DFT results

DFT-PBEsol run on NbVO4 [I41md] finished: cell parameter a = 6.625 Å, cell length c = 5.888 Å
DFT-PBE run on clausthalite (lead selenide), (001) face, 15.5 Å film finished: CBM depth below vacuum = 3.80 eV [experimental value: PbSe (Fm-3m): electron affinity 4.2 eV]